r²SCAN run on BaCaGaF₇ in P2/c, monoclinic finished: electron effective mass along a direction 5° from [001] = 0.60 m_0, electron mass transverse to that direction = 0.57 m_0
r²SCAN+rVV10 run on InGaSn₂S₅ in Cmc2₁, orthorhombic finished: me* along c = 0.33 m_0, me*[100] = 0.56 m_0, me* along b = 2.9 m_0
r²SCAN+U run on K₃Mn₂F₇ in I4/mmm, tetragonal finished: mn* parallel to the (001) plane = 0.54 m_0, me* along c = 0.58 m_0
r²SCAN run on Ag₃VF₈ in C222, orthorhombic finished: me* along c = 2.1 m_0, me* along b = 12 m_0, me*[100] = 13 m_0
r²SCAN+U+rVV10 run on Na₂MnNpCl₈ in P2/m, monoclinic finished: me* along b = 12 m_0, [101]-direction electron mass = 23 m_0
r²SCAN+rVV10 run on SrIF in P4/nmm finished: mn* parallel to the (001) plane = 0.58 m_0, me* along c = 0.69 m_0
r²SCAN+U run on Nd2NiO4 in P42/ncm finished: mn* parallel to the (001) plane = 0.60 m_0, me* along c = 0.82 m_0
r²SCAN run on KCoIrS₃ in P2₁/m, monoclinic finished: electron effective mass at 4° from [101] = 5.3 m_0, me* along b = 21 m_0, electron effective mass at 4° from [101̄] = 45 m_0
r²SCAN+rVV10 run on C26H48N2O4 in P-1 finished: me*[100] = 2.8 m_0
r²SCAN run on Ra₂NbF₈ in Cm, monoclinic finished: me* along c = 9.2 m_0
r²SCAN+rVV10 run on K₃PdCl₅ in P4/mbm, tetragonal finished: mn* parallel to the (001) plane = 19 m_0, me* along c = 2.4 m_0
r²SCAN+U run on CuCoF₄ in Cmmm, orthorhombic finished: me* along b = 1.8 m_0, me* along c = 2.6 m_0, me*[100] = 3.0 m_0
r²SCAN+U run on BaSrCrAmO₆ in C2/c, monoclinic finished: me*[100] = 1.6 m_0, me* along c = 1.8 m_0, me* along b = 9.8 m_0
r²SCAN run on NaSr₂PuO₆ in P2₁/c, monoclinic finished: me* along b = 16 m_0, electron mass 8° off the ab-plane normal = 19 m_0, electron effective mass in a direction tilted 8 degrees from the a axis = 25 m_0
r²SCAN run on Ag₂GeF₆ in P2₁/c, monoclinic finished: electron effective mass in a direction tilted 8 degrees from the a axis = 0.52 m_0, me* along b = 0.54 m_0, electron mass 8° off the ab-plane normal = 0.55 m_0
r²SCAN+rVV10 run on Ba₃Bi₂ in I4̄2d, tetragonal finished: mn* parallel to the (001) plane = 0.28 m_0, me* along c = 0.17 m_0
r²SCAN run on MgZnPdF6 in P-31c finished: mn* parallel to the (001) plane = 29 m_0
r²SCAN+rVV10 run on C₂₀H₂₀MnN₂O₈ in P1̄, triclinic finished: electron effective mass in a direction tilted 15 degrees from the a axis = 1.7 m_0, [111]-direction electron mass = 3.1 m_0
r²SCAN run on CaBiO₃ in C2/m, monoclinic finished: electron mass 3° off the ab-plane normal = 0.27 m_0, me* along b = 0.56 m_0, electron effective mass in a direction tilted 3 degrees from the a axis = 0.84 m_0
r²SCAN run on Y2TiS5 in Pnma finished: me* along b = 2.9 m_0, me*[100] = 5.5 m_0, me* along c = 8.2 m_0
r²SCAN run on BaMgHF₃ in Cmcm, orthorhombic finished: me* along c = 0.45 m_0, me* along b = 2.6 m_0, me*[100] = 4.6 m_0
r²SCAN+rVV10 run on Li3VO4·8H2O in P1 finished: effective mass of electrons at an angle of 2° to the crystallographic b axis = 11 m_0, electron effective mass in a direction tilted 3 degrees from the a axis = 39 m_0
r²SCAN+rVV10 run on RbNaNbCl₆ in P3̄1c, trigonal finished: mn* parallel to the (001) plane = 5.3 m_0, me* along c = 9.2 m_0
r²SCAN+U+rVV10 run on CrOBr in Pmmn, orthorhombic finished: me*[100] = 1.1 m_0, me* along b = 1.7 m_0, me* along c = 3.0 m_0
r²SCAN+rVV10 run on C₄H₁₂BKO₁₂Sr in P1, triclinic finished: electron effective mass at 18° from the normal to the bc plane = 2.4 m_0, effective mass of electrons at an angle of 9° to the crystallographic b axis = 6.2 m_0, electron mass 3° off the ab-plane normal = 29 m_0
r²SCAN run on K₂MgHfS₄ in P2/m, monoclinic finished: me* along b = 0.26 m_0, [101]-direction electron mass = 1.0 m_0, electron effective mass at 9° from [101̄] = 14 m_0
r²SCAN run on Ca₂SeF₂ in I4/mmm, tetragonal finished: mn* parallel to the (001) plane = 0.86 m_0, me* along c = 4.2 m_0
r²SCAN+U run on CaLaMnSnO₆ in P1, triclinic finished: effective mass of electrons at an angle of 17° to the crystallographic b axis = 1.7 m_0, electron effective mass at 17° from [11̄1̄] = 1.9 m_0, electron effective mass in a direction tilted 25 degrees from the a axis = 2.1 m_0
r²SCAN+rVV10 run on C₁₂H₂₆Cl₂N₆O₁₂Pd in P1̄, triclinic finished: electron effective mass at 2° from [011̄] = 11 m_0
r²SCAN+rVV10 run on RbSb3Se5 in Pnma finished: me* along b = 0.15 m_0, me* along c = 0.60 m_0, me*[100] = 2.5 m_0
r²SCAN run on YHS in P6̄m2, hexagonal finished: mn* parallel to the (001) plane = 0.26 m_0, me* along c = 0.55 m_0
r²SCAN+rVV10 run on PbInS₂Cl in P2₁/m, monoclinic finished: me* along c = 0.25 m_0, electron effective mass perpendicular to the bc plane = 0.68 m_0, me* along b = 0.84 m_0